DFT results

transition-state theory on r2SCAN+rVV10 predicts that the reaction N-H* + Si2Cl6 → N-Si(SiCl3)Cl2* + HCl (first ligand exchange; SiCl3 = trichlorosilyl) on NH$_2$- and H-passivated Si(100)-2×1 with one of each per dimer, lined up on opposite sides of the dimer row (1.18 nm² cell) (remark: this method missed its lab check on barriers) has a common logarithm of the reaction rate in s⁻¹ per open site under 1 Torr of reactant gas at 100 °C of 2.3, a common logarithm of the reaction rate in s⁻¹ per open site under 1 Torr of reactant gas at 200 °C of 1.6, a common logarithm of the reaction rate in s⁻¹ per open site under 1 Torr of reactant gas at 300 °C of 1.1 and a common logarithm of the reaction rate in s⁻¹ per open site under 1 Torr of reactant gas at 400 °C of 0.9.
transition-state theory on HSE06-D3(BJ)//r2SCAN+rVV10 with a ωB97M-V cluster correction gives the reaction O-AlMe2* + H2 → O-AlHMe* + CH4 (co-reactant's ligand exchange; following O-H* + AlMe3 → O-AlMe2* + CH4; the grafted Al is bonded to one O and one OH of the surface) on hydroxylated α-cristobalite SiO$_2$(101) (single silanols, 4.9 OH/nm²) (1.63 nm² cell) (remark: r2SCAN+rVV10 missed its lab check on barriers) a common logarithm of the reaction rate in s⁻¹ per open site under 1 Torr of reactant gas at 100 °C of -20.5, a common logarithm of the reaction rate in s⁻¹ per open site under 1 Torr of reactant gas at 200 °C of -15.1, a common logarithm of the reaction rate in s⁻¹ per open site under 1 Torr of reactant gas at 300 °C of -11.6 and a common logarithm of the reaction rate in s⁻¹ per open site under 1 Torr of reactant gas at 400 °C of -9.2.
transition-state theory on HSE06-D3(BJ)//r2SCAN+rVV10 gives the etch step (*Ge)2(*GeH)Ge(SH) + HCl(g) → (*Ge)2(*GeH)GeCl + H2S(g) (HCl replacing SH) on Ge(100)-(2×1) saturated with coadsorbed SH and H (one of each per dimer, SH in a same-side arrangement along the row) (at the Ge that starts bonded to S at 2.27, Ge at 2.45, Ge at 2.46 and Ge at 2.51 Å, whose 2.27 Å bond breaks, 1.28 nm² cell) (remark: r2SCAN+rVV10 missed its lab check on barriers) a log10 of the elementary-step rate per free surface site in s⁻¹ from the gas at p = 1 Torr and T = 25 °C of -6.4, a log10 of the elementary-step rate per free surface site in s⁻¹ from the gas at p = 1 Torr and T = 250 °C of -2.7, a log10 of the elementary-step rate per free surface site in s⁻¹ from the gas at p = 1 Torr and T = 600 °C of -0.6, a base-10 logarithm of the first-order rate constant in s⁻¹ for reaction of the adsorbed reactant at 25 °C of -2.9, a base-10 logarithm of the first-order rate constant in s⁻¹ for reaction of the adsorbed reactant at 250 °C of 3.5 and a base-10 logarithm of the first-order rate constant in s⁻¹ for reaction of the adsorbed reactant at 600 °C of 7.0.